Calculated properties

NiSnSb [F-43m] by N12 → lowest zone-center optical phonon frequency (negative if imaginary) 127.3 cm^-1
Ta2VCo2Mo [C2/m, no. 12] by HSE06 → average volume per atom 14 Å³ per atom